Relaxed structures from a DFT study of these cases:
- Mo(CO)6 adsorbed on a full inhibitor layer of N,N-dimethylaniline (bound by PhNMe2 → C8H10N* + ½ H2; 2.0 per nm²) on bare Mo(110)
- the reaction Mo(CO)6 → Mo(CO)5* + CO* at a full inhibitor layer of N,N-dimethylaniline (bound by PhNMe2 → C8H10N* + ½ H2; 2.0 per nm²) on bare Mo(110)
- Mo(CO)6 adsorbed on a full inhibitor layer of N,N-dimethylaniline (bound by PhNMe2 → C8H10N* + ½ H2; 2.0 per nm²), less one molecule per cell, on bare Mo(110)
- the reaction Mo(CO)6 → Mo(CO)5* + CO* at a full inhibitor layer of N,N-dimethylaniline (bound by PhNMe2 → C8H10N* + ½ H2; 2.0 per nm²), less one molecule per cell, on bare Mo(110)

They can include metastable forms and reference structures, such as a clean host or a free molecule. Learned potentials proposed many of the starting structures, and made any amorphous part.

A slab (C30H30Mo89N3O6), relaxed in r2SCAN+rVV10 with the first 44 atoms held:
158
Lattice="12.9631 0 0 -6.1003 11.8623 0 0 0 27.5" pbc="T T F"
Mo 6.482 0 6
Mo 9.15 0.539 6
Mo 11.819 1.078 6
Mo 1.525 1.618 6
Mo 4.194 2.157 6
Mo 6.863 2.696 6
Mo 9.532 3.235 6
Mo -0.762 3.774 6
Mo 1.906 4.314 6
Mo 4.575 4.853 6
Mo 7.244 5.392 6
Mo -3.05 5.931 6
Mo -0.381 6.47 6
Mo 2.288 7.01 6
Mo 4.957 7.549 6
Mo 7.625 8.088 6
Mo -2.669 8.627 6
Mo 0 9.166 6
Mo 2.669 9.706 6
Mo 5.338 10.245 6
Mo -4.957 10.784 6
Mo -2.288 11.323 6
Mo 0 0 8.223
Mo 2.669 0.539 8.223
Mo 5.338 1.078 8.223
Mo 8.007 1.618 8.223
Mo 10.676 2.157 8.223
Mo 0.381 2.696 8.223
Mo 3.05 3.235 8.223
Mo 5.719 3.774 8.223
Mo 8.388 4.314 8.223
Mo -1.906 4.853 8.223
Mo 0.763 5.392 8.223
Mo 3.431 5.931 8.223
Mo 6.1 6.47 8.223
Mo 8.769 7.01 8.223
Mo -1.525 7.549 8.223
Mo 1.144 8.088 8.223
Mo 3.813 8.627 8.223
Mo 6.482 9.166 8.223
Mo -3.813 9.706 8.223
Mo -1.144 10.245 8.223
Mo 1.525 10.784 8.223
Mo 4.194 11.323 8.223
Mo 9.162 0.555 10.449
Mo 6.869 2.68 10.448
Mo 9.528 3.252 10.444
Mo 4.545 4.856 10.432
Mo 7.236 5.4 10.441
Mo 7.641 8.111 10.433
Mo -2.68 8.634 10.447
Mo -0.003 9.146 10.446
Mo -4.956 10.789 10.445
Mo 11.81 1.092 10.457
Mo 1.551 1.611 10.481
Mo 4.22 2.166 10.472
Mo -0.766 3.774 10.452
Mo 1.896 4.308 10.47
Mo -3.029 5.94 10.461
Mo -0.372 6.462 10.456
Mo 2.264 7.012 10.47
Mo 4.933 7.556 10.464
Mo 2.667 9.711 10.46
Mo 5.359 10.251 10.462
Mo -2.293 11.342 10.477
Mo 0.377 11.849 10.465
Mo 6.126 6.492 12.548
Mo 2.695 0.536 12.587
Mo 7.988 1.665 12.597
Mo 5.784 3.831 12.621
Mo 8.428 4.303 12.591
Mo -1.936 4.862 12.593
Mo 0.729 5.414 12.629
Mo 8.695 6.996 12.646
Mo -1.494 7.547 12.62
Mo 1.176 8.175 12.607
Mo 3.84 8.62 12.617
Mo 6.449 9.168 12.62
Mo 1.522 10.792 12.568
Mo 4.153 11.313 12.636
Mo -6.066 11.844 12.649
Mo 5.352 1.085 12.749
Mo 10.692 2.113 12.681
Mo 0.394 2.678 12.743
Mo 3.061 3.241 12.708
Mo 3.439 5.913 12.713
Mo -3.785 9.672 12.679
Mo -1.134 10.266 12.714
C 9.437 5.399 14.448
C 5.435 5.331 14.531
C 4.914 9.584 14.468
C 6.867 1.208 14.594
C -0.695 8.589 14.61
C 11.454 0.176 14.732
C 0.798 1.049 14.7
C 5.051 2.898 14.671
H 6.137 6.157 14.744
C -3.05 7.845 14.652
C -1.1 2.622 14.844
C 3.616 3.151 14.849
C 5.977 3.998 14.79
H -2.503 5.214 14.826
O 0.418 5.533 14.768
N 8.979 6.765 14.82
C -1.658 7.522 14.774
N 4.429 10.947 14.809
C 6.763 11.789 14.848
C 10.919 1.53 14.857
C 0.333 2.416 14.892
C 3.171 4.512 14.91
C 4.043 5.639 14.851
H 0.334 8.353 14.928
C -3.531 9.206 14.856
H 5.921 9.389 14.891
C -1.11 9.971 14.853
C -2.531 10.244 14.851
H 1.828 0.857 15.006
N 5.486 1.547 14.971
H 7.604 1.957 14.956
H 8.803 4.69 14.998
H 4.251 8.878 14.992
H 7.092 0.257 15.078
H -1.453 3.554 15.269
H 6.924 3.87 15.301
H 7.127 10.891 15.325
H -2.827 11.206 15.255
H 9.997 1.69 15.399
H 3.026 2.431 15.402
H 2.216 4.65 15.373
H 3.809 6.516 15.445
H -1.403 6.654 15.364
H -4.431 9.379 15.432
H -0.442 10.61 15.411
H 0.936 3.1 15.478
H 2.668 10.236 15.655
C 0.332 5.611 15.931
C 3.453 10.955 15.902
H 9.105 0.076 16.006
C 8.178 6.843 16.049
H 7.5 7.694 16.01
H 7.585 5.937 16.149
C 5.134 1.154 16.349
H 4.058 1.175 16.501
H 5.496 0.153 16.561
H 3.935 10.669 16.844
H 8.839 6.939 16.918
H 5.601 1.856 17.049
O 2.859 7.659 17.725
C 1.96 6.961 17.837
O 10.617 3.966 18.039
C -1.386 4.587 18.038
Mo 0.311 5.748 17.983
C -0.87 7.435 17.955
O -1.523 8.373 17.981
C 1.506 4.079 18.091
O 2.175 3.156 18.169
C 0.369 5.865 20.025
O 0.417 5.926 21.169

A slab (C30H30Mo89N3O6), relaxed in r2SCAN+rVV10 with the first 44 atoms held:
158
Lattice="12.9631 0 0 -6.1003 11.8623 0 0 0 27.5" pbc="T T F"
Mo 6.482 0 6
Mo 9.15 0.539 6
Mo 11.819 1.078 6
Mo 1.525 1.618 6
Mo 4.194 2.157 6
Mo 6.863 2.696 6
Mo 9.532 3.235 6
Mo -0.762 3.774 6
Mo 1.906 4.314 6
Mo 4.575 4.853 6
Mo 7.244 5.392 6
Mo -3.05 5.931 6
Mo -0.381 6.47 6
Mo 2.288 7.01 6
Mo 4.957 7.549 6
Mo 7.625 8.088 6
Mo -2.669 8.627 6
Mo 0 9.166 6
Mo 2.669 9.706 6
Mo 5.338 10.245 6
Mo -4.957 10.784 6
Mo -2.288 11.323 6
Mo 0 0 8.223
Mo 2.669 0.539 8.223
Mo 5.338 1.078 8.223
Mo 8.007 1.618 8.223
Mo 10.676 2.157 8.223
Mo 0.381 2.696 8.223
Mo 3.05 3.235 8.223
Mo 5.719 3.774 8.223
Mo 8.388 4.314 8.223
Mo -1.906 4.853 8.223
Mo 0.763 5.392 8.223
Mo 3.431 5.931 8.223
Mo 6.1 6.47 8.223
Mo 8.769 7.01 8.223
Mo -1.525 7.549 8.223
Mo 1.144 8.088 8.223
Mo 3.813 8.627 8.223
Mo 6.482 9.166 8.223
Mo -3.813 9.706 8.223
Mo -1.144 10.245 8.223
Mo 1.525 10.784 8.223
Mo 4.194 11.323 8.223
Mo 9.155 0.557 10.448
Mo -0.777 3.763 10.44
Mo 4.557 4.854 10.422
Mo 7.244 5.402 10.447
Mo 7.648 8.111 10.439
Mo -0.003 9.146 10.447
Mo -4.955 10.787 10.442
Mo 11.807 1.091 10.457
Mo 1.545 1.612 10.487
Mo 4.213 2.164 10.467
Mo 6.861 2.68 10.461
Mo 9.524 3.25 10.455
Mo 1.889 4.314 10.476
Mo -3.03 5.94 10.465
Mo -0.36 6.457 10.456
Mo 2.283 7.026 10.453
Mo 4.943 7.556 10.463
Mo -2.676 8.633 10.459
Mo 2.665 9.711 10.46
Mo 5.355 10.25 10.462
Mo -2.295 11.344 10.476
Mo 0.377 11.85 10.462
Mo 2.673 0.534 12.586
Mo 7.946 1.683 12.622
Mo 5.738 3.861 12.627
Mo 8.429 4.298 12.586
Mo -1.885 4.862 12.606
Mo 0.757 5.374 12.563
Mo 6.127 6.502 12.554
Mo -1.467 7.524 12.63
Mo 1.17 8.141 12.615
Mo 3.852 8.625 12.616
Mo 6.458 9.165 12.622
Mo 1.53 10.791 12.551
Mo 4.148 11.316 12.631
Mo -6.074 11.833 12.644
Mo 10.683 2.103 12.676
Mo 3.051 3.249 12.711
Mo 3.43 5.941 12.696
Mo 8.725 6.987 12.662
Mo -3.764 9.661 12.684
Mo -1.129 10.285 12.711
Mo 5.34 1.092 12.765
Mo 0.354 2.686 12.765
C 9.5 5.342 14.421
C 4.922 9.522 14.491
C 6.713 1.337 14.637
C 5.259 5.43 14.552
C -0.607 8.555 14.601
C 11.442 0.116 14.743
C 0.774 1.028 14.695
C 4.854 3.003 14.689
C -2.935 7.757 14.696
C -1.153 2.566 14.842
C 5.791 4.09 14.801
C 2.957 4.631 14.835
H -2.445 5.13 14.807
C 3.863 5.74 14.847
H 5.961 6.249 14.791
N 9.067 6.698 14.827
C -1.536 7.466 14.822
C -1.044 9.934 14.843
N 4.423 10.884 14.809
C 6.755 11.751 14.842
C 10.886 1.458 14.853
C 0.285 2.388 14.907
C 3.412 3.251 14.85
H 8.845 4.623 14.934
H 0.437 8.34 14.892
C -3.443 9.12 14.851
H 5.933 9.346 14.911
C -2.469 10.181 14.856
H 1.808 0.847 14.999
N 5.31 1.648 14.965
H 7.422 2.115 14.975
H 4.275 8.815 15.03
H 6.949 0.406 15.151
H 1.955 4.807 15.214
H -1.526 3.492 15.26
H 6.721 3.959 15.339
H -1.181 6.556 15.278
H 7.138 10.86 15.317
H -2.789 11.131 15.266
H 9.947 1.604 15.366
H 2.824 2.551 15.43
H 3.607 6.624 15.418
H -4.344 9.28 15.431
H -0.381 10.582 15.402
H 0.865 3.075 15.513
H 2.654 10.162 15.621
H 9.041 0.015 15.935
C 3.417 10.902 15.874
C 8.247 6.741 16.044
H 7.579 5.882 16.05
H 7.642 7.645 16.066
C 4.906 1.186 16.304
H 3.824 1.198 16.409
H 5.258 0.173 16.473
H 3.876 10.655 16.839
O 0.037 5.216 16.858
H 8.891 6.707 16.931
O 8.69 3.231 17.046
H 5.343 1.848 17.061
C -0.602 4.579 17.563
C 9.638 3.333 17.683
O 12.42 0.709 17.824
C 12.015 1.714 18.18
Mo -1.7 3.492 18.916
C -2.464 5.244 19.654
O -2.901 6.225 20.045
C -0.114 3.615 20.221
C 10.218 2.435 20.332
O 0.763 3.682 20.949
O 9.639 1.848 21.123

A slab (C30H30Mo89N3O6), relaxed in r2SCAN+rVV10 with the first 44 atoms held:
158
Lattice="12.9631 0 0 -6.1003 11.8623 0 0 0 27.5" pbc="T T F"
Mo 6.482 0 6
Mo 9.15 0.539 6
Mo 11.819 1.078 6
Mo 1.525 1.618 6
Mo 4.194 2.157 6
Mo 6.863 2.696 6
Mo 9.532 3.235 6
Mo -0.762 3.774 6
Mo 1.906 4.314 6
Mo 4.575 4.853 6
Mo 7.244 5.392 6
Mo -3.05 5.931 6
Mo -0.381 6.47 6
Mo 2.288 7.01 6
Mo 4.957 7.549 6
Mo 7.625 8.088 6
Mo -2.669 8.627 6
Mo 0 9.166 6
Mo 2.669 9.706 6
Mo 5.338 10.245 6
Mo -4.957 10.784 6
Mo -2.288 11.323 6
Mo 0 0 8.223
Mo 2.669 0.539 8.223
Mo 5.338 1.078 8.223
Mo 8.007 1.618 8.223
Mo 10.676 2.157 8.223
Mo 0.381 2.696 8.223
Mo 3.05 3.235 8.223
Mo 5.719 3.774 8.223
Mo 8.388 4.314 8.223
Mo -1.906 4.853 8.223
Mo 0.763 5.392 8.223
Mo 3.431 5.931 8.223
Mo 6.1 6.47 8.223
Mo 8.769 7.01 8.223
Mo -1.525 7.549 8.223
Mo 1.144 8.088 8.223
Mo 3.813 8.627 8.223
Mo 6.482 9.166 8.223
Mo -3.813 9.706 8.223
Mo -1.144 10.245 8.223
Mo 1.525 10.784 8.223
Mo 4.194 11.323 8.223
Mo 6.468 0.009 10.416
Mo 6.874 2.685 10.45
Mo 9.531 3.254 10.448
Mo -0.772 3.767 10.44
Mo 4.55 4.854 10.427
Mo 7.233 5.409 10.445
Mo 2.288 6.998 10.433
Mo 7.638 8.107 10.443
Mo -2.674 8.618 10.441
Mo -0.018 9.189 10.428
Mo 9.149 0.539 10.473
Mo 11.805 1.084 10.455
Mo 1.549 1.607 10.477
Mo 4.219 2.17 10.464
Mo 1.891 4.309 10.47
Mo -3.042 5.938 10.488
Mo -0.373 6.469 10.461
Mo 4.932 7.547 10.471
Mo 2.679 9.698 10.457
Mo 5.356 10.249 10.465
Mo -4.949 10.779 10.451
Mo -2.291 11.339 10.482
Mo 2.685 0.57 12.586
Mo 7.995 1.653 12.589
Mo 5.786 3.831 12.615
Mo 8.475 4.272 12.634
Mo -1.918 4.868 12.6
Mo 0.745 5.36 12.602
Mo 6.121 6.486 12.558
Mo 1.205 8.06 12.627
Mo 3.858 8.635 12.611
Mo 6.416 9.177 12.61
Mo -1.136 10.215 12.631
Mo -6.068 11.856 12.636
Mo 5.36 1.06 12.716
Mo 10.714 2.102 12.684
Mo 0.403 2.721 12.74
Mo 3.081 3.228 12.708
Mo 3.443 5.874 12.71
Mo 8.682 7.034 12.684
Mo -1.544 7.531 12.675
Mo -3.809 9.74 12.682
Mo 1.516 10.721 12.651
Mo 4.153 11.313 12.695
C 1.305 6.929 14.238
C 1.585 9.706 14.346
C 9.59 4.906 14.525
C 4.872 9.701 14.477
C 11.499 0.26 14.649
C 0.865 1.047 14.648
C 6.87 1.189 14.571
C 5.454 5.288 14.581
C 5.029 2.859 14.678
H -2.277 4.998 14.72
C -3.315 7.366 14.749
C -2.218 9.962 14.723
C 5.967 3.943 14.793
C 4.057 5.595 14.847
H 6.163 6.094 14.832
C -4.189 8.527 14.774
C -1.347 8.814 14.771
C 6.794 11.821 14.802
H 1.898 0.822 14.941
N 5.477 1.501 14.919
C 10.991 1.612 14.861
H 7.586 1.962 14.922
C 0.42 2.414 14.896
C -0.993 2.654 14.918
C 3.595 3.12 14.858
C 3.159 4.491 14.9
C -1.892 7.493 14.888
H 5.874 9.437 14.873
C -3.631 9.833 14.897
N 4.465 11.065 14.88
N 8.937 6.152 14.951
H 4.183 9.008 14.981
H -1.797 10.921 15.002
H 7.114 0.25 15.06
H 7.765 8.377 15.133
H 9.28 4.1 15.202
H -0.366 8.952 15.186
H 6.932 3.784 15.252
H 2.18 4.683 15.315
H 7.07 10.929 15.344
H 10.068 1.749 15.408
H 3.013 2.413 15.434
H -1.293 3.594 15.355
H 3.798 6.492 15.396
O 1.295 6.699 15.435
H -1.317 6.751 15.427
H -4.159 10.601 15.439
H 1.05 3.096 15.45
O 1.609 9.465 15.536
H 2.928 11.857 16.124
C 5.074 0.965 16.235
C 3.792 11.2 16.196
H 3.991 0.89 16.315
C 8.317 6.067 16.291
H 7.692 5.18 16.355
H -0.593 11.837 16.367
H 7.699 6.936 16.498
H 3.456 10.229 16.533
H 4.506 11.604 16.918
H 5.447 1.623 17.026
H 9.107 6.008 17.048
Mo 1.732 8.012 17.248
C 3.746 7.856 17.264
O 4.884 7.783 17.475
C -0.24 8.17 17.754
O -1.295 8.251 18.209
C 1.806 6.572 18.554
C 2.032 9.322 18.646
O 1.854 5.697 19.309
O 2.218 10.139 19.448

A slab (C22H20Mo89N2O6), relaxed in r2SCAN+rVV10 with the first 44 atoms held:
139
Lattice="12.9631 0 0 -6.1003 11.8623 0 0 0 27.5" pbc="T T F"
Mo 6.482 0 6
Mo 9.15 0.539 6
Mo 11.819 1.078 6
Mo 1.525 1.618 6
Mo 4.194 2.157 6
Mo 6.863 2.696 6
Mo 9.532 3.235 6
Mo -0.762 3.774 6
Mo 1.906 4.314 6
Mo 4.575 4.853 6
Mo 7.244 5.392 6
Mo -3.05 5.931 6
Mo -0.381 6.47 6
Mo 2.288 7.01 6
Mo 4.957 7.549 6
Mo 7.625 8.088 6
Mo -2.669 8.627 6
Mo 0 9.166 6
Mo 2.669 9.706 6
Mo 5.338 10.245 6
Mo -4.957 10.784 6
Mo -2.288 11.323 6
Mo 0 0 8.223
Mo 2.669 0.539 8.223
Mo 5.338 1.078 8.223
Mo 8.007 1.618 8.223
Mo 10.676 2.157 8.223
Mo 0.381 2.696 8.223
Mo 3.05 3.235 8.223
Mo 5.719 3.774 8.223
Mo 8.388 4.314 8.223
Mo -1.906 4.853 8.223
Mo 0.763 5.392 8.223
Mo 3.431 5.931 8.223
Mo 6.1 6.47 8.223
Mo 8.769 7.01 8.223
Mo -1.525 7.549 8.223
Mo 1.144 8.088 8.223
Mo 3.813 8.627 8.223
Mo 6.482 9.166 8.223
Mo -3.813 9.706 8.223
Mo -1.144 10.245 8.223
Mo 1.525 10.784 8.223
Mo 4.194 11.323 8.223
Mo 9.162 0.561 10.447
Mo 6.871 2.694 10.448
Mo 4.568 4.859 10.447
Mo -0.372 6.469 10.447
Mo -4.951 10.782 10.445
Mo 11.81 1.091 10.46
Mo 1.536 1.599 10.467
Mo 4.198 2.168 10.462
Mo 9.53 3.255 10.454
Mo -0.767 3.78 10.454
Mo 1.895 4.304 10.462
Mo 7.243 5.396 10.462
Mo -3.025 5.937 10.469
Mo 2.277 7.016 10.459
Mo 4.959 7.555 10.461
Mo 7.64 8.101 10.453
Mo -2.674 8.634 10.462
Mo 0.001 9.155 10.456
Mo 2.678 9.713 10.453
Mo 5.364 10.25 10.464
Mo -2.303 11.33 10.468
Mo 0.373 11.855 10.462
Mo 2.708 0.58 12.607
Mo 5.358 1.131 12.597
Mo 8.005 1.632 12.58
Mo 3.104 3.267 12.584
Mo 5.726 3.796 12.613
Mo 8.386 4.283 12.609
Mo -1.912 4.868 12.605
Mo 0.77 5.403 12.626
Mo 3.46 5.954 12.585
Mo 6.059 6.44 12.592
Mo 8.711 6.991 12.647
Mo -1.481 7.558 12.64
Mo 1.17 8.181 12.601
Mo 3.821 8.609 12.623
Mo 6.462 9.159 12.616
Mo 1.53 10.829 12.575
Mo 4.164 11.303 12.649
Mo -6.045 11.858 12.642
Mo 10.715 2.129 12.697
Mo 0.396 2.72 12.723
Mo -3.775 9.683 12.678
Mo -1.134 10.301 12.746
C 9.429 5.385 14.421
C 4.909 9.668 14.441
C 11.484 0.247 14.729
C 0.847 1.082 14.673
C -3.037 7.808 14.719
C -0.698 8.611 14.666
H -2.538 5.179 14.848
O 0.913 5.602 14.812
N 8.969 6.743 14.791
C -1.634 7.514 14.831
N 4.443 11.031 14.8
C 6.792 11.835 14.836
C 10.973 1.606 14.878
C 0.397 2.453 14.882
C -1.028 2.679 14.875
H 8.74 4.667 14.902
H 4.227 8.956 14.936
C -3.533 9.173 14.869
H 5.91 9.446 14.864
C -1.141 9.985 14.903
C -2.558 10.229 14.903
H 1.881 0.899 14.981
H 0.337 8.4 14.966
H -1.358 3.624 15.291
H -1.306 6.613 15.331
H 7.141 10.938 15.326
H -2.876 11.184 15.306
H 10.042 1.777 15.402
H 1.044 3.138 15.416
H -4.456 9.338 15.41
H -0.489 10.68 15.416
H 7.204 6.014 15.617
H 2.68 10.29 15.607
H 8.981 0.162 15.809
C 7.949 6.778 15.847
C 3.405 11.072 15.836
C 1.114 5.801 15.938
H 7.443 7.74 15.852
H 8.406 6.587 16.824
H 3.844 10.906 16.826
O 4.563 6.778 17.146
C 3.482 6.528 17.414
O 0.949 9.274 17.622
C 1.135 8.149 17.708
Mo 1.517 6.141 17.902
C 1.944 4.138 18.134
O 2.185 3.031 18.263
C -0.471 5.813 18.303
O -1.588 5.643 18.474
C 1.936 6.438 19.895
O 2.173 6.596 21.002

A slab (C22H20Mo89N2O6), relaxed in r2SCAN+rVV10 with the first 44 atoms held:
139
Lattice="12.9631 0 0 -6.1003 11.8623 0 0 0 27.5" pbc="T T F"
Mo 6.482 0 6
Mo 9.15 0.539 6
Mo 11.819 1.078 6
Mo 1.525 1.618 6
Mo 4.194 2.157 6
Mo 6.863 2.696 6
Mo 9.532 3.235 6
Mo -0.762 3.774 6
Mo 1.906 4.314 6
Mo 4.575 4.853 6
Mo 7.244 5.392 6
Mo -3.05 5.931 6
Mo -0.381 6.47 6
Mo 2.288 7.01 6
Mo 4.957 7.549 6
Mo 7.625 8.088 6
Mo -2.669 8.627 6
Mo 0 9.166 6
Mo 2.669 9.706 6
Mo 5.338 10.245 6
Mo -4.957 10.784 6
Mo -2.288 11.323 6
Mo 0 0 8.223
Mo 2.669 0.539 8.223
Mo 5.338 1.078 8.223
Mo 8.007 1.618 8.223
Mo 10.676 2.157 8.223
Mo 0.381 2.696 8.223
Mo 3.05 3.235 8.223
Mo 5.719 3.774 8.223
Mo 8.388 4.314 8.223
Mo -1.906 4.853 8.223
Mo 0.763 5.392 8.223
Mo 3.431 5.931 8.223
Mo 6.1 6.47 8.223
Mo 8.769 7.01 8.223
Mo -1.525 7.549 8.223
Mo 1.144 8.088 8.223
Mo 3.813 8.627 8.223
Mo 6.482 9.166 8.223
Mo -3.813 9.706 8.223
Mo -1.144 10.245 8.223
Mo 1.525 10.784 8.223
Mo 4.194 11.323 8.223
Mo 9.158 0.55 10.437
Mo -0.771 3.782 10.446
Mo 1.878 4.33 10.432
Mo -0.393 6.482 10.411
Mo 4.936 7.555 10.444
Mo 7.661 8.113 10.433
Mo -2.677 8.654 10.443
Mo 0.009 9.143 10.437
Mo 2.682 9.699 10.444
Mo 0.397 11.829 10.434
Mo 11.809 1.09 10.456
Mo 1.549 1.616 10.479
Mo 4.219 2.156 10.46
Mo 6.857 2.684 10.46
Mo 9.516 3.251 10.46
Mo 4.561 4.834 10.536
Mo 7.227 5.394 10.489
Mo -3.028 5.941 10.456
Mo 2.265 6.997 10.462
Mo 5.375 10.257 10.457
Mo -4.943 10.804 10.455
Mo -2.296 11.34 10.487
Mo 1.534 10.805 12.548
Mo 5.412 1.102 12.595
Mo 7.988 1.616 12.575
Mo 8.403 4.277 12.561
Mo -1.923 4.86 12.587
Mo 0.707 5.423 12.601
Mo 6.234 6.602 12.586
Mo -1.478 7.556 12.627
Mo 1.202 8.117 12.573
Mo 3.837 8.608 12.584
Mo 6.49 9.151 12.625
Mo 4.158 11.297 12.634
Mo 0.08 0.014 12.657
Mo 2.745 0.543 12.693
Mo 10.678 2.114 12.66
Mo 0.338 2.64 12.747
Mo 2.863 3.309 12.675
Mo 8.816 7.038 12.651
Mo -3.753 9.697 12.678
Mo -1.063 10.201 12.696
Mo 3.554 5.969 12.826
Mo 5.682 3.777 12.9
C 4.246 2.373 13.995
C 2.079 4.831 14.168
C 5.09 5.489 14.167
O 4.169 1.066 14.326
O 6.405 5.461 14.338
C 9.485 5.364 14.406
C 4.891 9.599 14.423
O 0.958 5.308 14.649
C 11.369 0.174 14.725
C -2.937 7.762 14.681
C -0.629 8.612 14.679
C 0.696 1.079 14.807
H -2.467 5.137 14.795
N 9.062 6.71 14.821
C -1.528 7.491 14.82
N 4.368 10.933 14.784
C 10.804 1.51 14.869
C 0.175 2.414 14.938
C -1.244 2.607 14.916
H 8.808 4.642 14.89
H 4.21 8.853 14.871
C -3.457 9.115 14.862
H 5.877 9.39 14.884
C -1.101 9.974 14.873
C -2.524 10.193 14.904
C 6.686 11.8 14.859
H 0.414 8.412 14.956
H 1.715 0.927 15.145
H 9.84 1.641 15.34
H -1.603 3.541 15.326
Mo 3.81 4.14 15.265
H -1.149 6.582 15.267
H -0.453 10.716 15.327
H -2.856 11.136 15.315
H 0.791 3.185 15.378
H -4.397 9.246 15.382
H 7.043 10.91 15.358
H 2.633 10.115 15.58
C 3.322 10.928 15.817
H 2.764 11.86 15.796
H 7.459 7.559 15.919
C 8.223 6.793 16.038
H 7.723 5.844 16.19
C 5.478 3.82 16.359
C 3.038 2.773 16.525
C 3.132 5.571 16.511
H 3.763 10.772 16.806
H 8.859 7.024 16.896
O 6.447 3.663 16.958
O 2.708 6.4 17.185
O 2.696 1.967 17.277

A slab (C22H20Mo89N2O6), relaxed in r2SCAN+rVV10 with the first 44 atoms held:
139
Lattice="12.9631 0 0 -6.1003 11.8623 0 0 0 27.5" pbc="T T F"
Mo 6.482 0 6
Mo 9.15 0.539 6
Mo 11.819 1.078 6
Mo 1.525 1.618 6
Mo 4.194 2.157 6
Mo 6.863 2.696 6
Mo 9.532 3.235 6
Mo -0.762 3.774 6
Mo 1.906 4.314 6
Mo 4.575 4.853 6
Mo 7.244 5.392 6
Mo -3.05 5.931 6
Mo -0.381 6.47 6
Mo 2.288 7.01 6
Mo 4.957 7.549 6
Mo 7.625 8.088 6
Mo -2.669 8.627 6
Mo 0 9.166 6
Mo 2.669 9.706 6
Mo 5.338 10.245 6
Mo -4.957 10.784 6
Mo -2.288 11.323 6
Mo 0 0 8.223
Mo 2.669 0.539 8.223
Mo 5.338 1.078 8.223
Mo 8.007 1.618 8.223
Mo 10.676 2.157 8.223
Mo 0.381 2.696 8.223
Mo 3.05 3.235 8.223
Mo 5.719 3.774 8.223
Mo 8.388 4.314 8.223
Mo -1.906 4.853 8.223
Mo 0.763 5.392 8.223
Mo 3.431 5.931 8.223
Mo 6.1 6.47 8.223
Mo 8.769 7.01 8.223
Mo -1.525 7.549 8.223
Mo 1.144 8.088 8.223
Mo 3.813 8.627 8.223
Mo 6.482 9.166 8.223
Mo -3.813 9.706 8.223
Mo -1.144 10.245 8.223
Mo 1.525 10.784 8.223
Mo 4.194 11.323 8.223
Mo 9.158 0.551 10.437
Mo -0.778 3.781 10.44
Mo 1.878 4.336 10.436
Mo -0.396 6.476 10.419
Mo 7.656 8.108 10.438
Mo -2.682 8.648 10.449
Mo 0.005 9.141 10.437
Mo 2.686 9.699 10.447
Mo -4.937 10.806 10.449
Mo 0.398 11.829 10.434
Mo 11.81 1.091 10.458
Mo 1.55 1.616 10.48
Mo 4.215 2.16 10.464
Mo 6.859 2.683 10.451
Mo 9.516 3.247 10.451
Mo 4.566 4.84 10.521
Mo 7.242 5.377 10.467
Mo -3.037 5.937 10.466
Mo 2.264 6.999 10.46
Mo 4.94 7.543 10.461
Mo 5.376 10.259 10.461
Mo -2.295 11.344 10.486
Mo 1.539 10.808 12.55
Mo 5.428 1.076 12.603
Mo 7.986 1.626 12.573
Mo 8.369 4.281 12.594
Mo -1.93 4.852 12.587
Mo 0.682 5.4 12.617
Mo 6.208 6.567 12.585
Mo -1.481 7.556 12.631
Mo 1.195 8.121 12.566
Mo 3.844 8.61 12.592
Mo 6.501 9.204 12.603
Mo 4.155 11.305 12.641
Mo 0.078 0.005 12.658
Mo 2.747 0.559 12.69
Mo 10.674 2.114 12.664
Mo 0.342 2.656 12.731
Mo 2.865 3.339 12.674
Mo 8.779 7.003 12.675
Mo -3.751 9.686 12.67
Mo -1.079 10.21 12.69
Mo 5.679 3.786 12.805
Mo 3.496 6.009 12.82
C 4.265 2.415 13.95
C 2.145 4.946 14.185
C 5.155 5.739 14.243
O 4.179 1.107 14.312
C 9.508 5.368 14.386
C 4.928 9.584 14.415
C 11.402 0.163 14.727
O 1.015 5.358 14.683
O 6.008 6.575 14.704
C -2.918 7.76 14.687
C -0.617 8.626 14.678
C 0.721 1.095 14.783
H -2.441 5.124 14.765
N 9.092 6.7 14.845
C -1.509 7.503 14.828
N 4.406 10.916 14.789
C 10.828 1.497 14.874
C 0.19 2.429 14.92
C -1.232 2.601 14.919
H 8.824 4.637 14.859
H 4.261 8.831 14.875
C -3.451 9.113 14.852
H 5.921 9.371 14.861
C -1.098 9.986 14.868
C -2.522 10.197 14.891
C 6.719 11.807 14.858
H 0.428 8.434 14.952
H 1.744 0.951 15.117
Mo 3.966 4.233 15.168
H 9.863 1.62 15.346
H -1.6 3.531 15.33
H -1.122 6.59 15.26
H -0.455 10.731 15.324
H -2.86 11.142 15.295
H 0.798 3.211 15.355
H -4.395 9.238 15.366
H 7.089 10.922 15.359
H 2.684 10.088 15.603
C 3.372 10.902 15.834
H 2.81 11.832 15.824
C 5.683 3.763 16.126
C 8.38 6.701 16.139
H 7.704 5.856 16.172
H 7.788 7.604 16.252
C 3.075 2.926 16.451
C 3.511 5.73 16.451
O 6.674 3.523 16.66
H 3.827 10.743 16.817
H 9.122 6.633 16.942
O 3.249 6.604 17.147
O 2.68 2.186 17.237
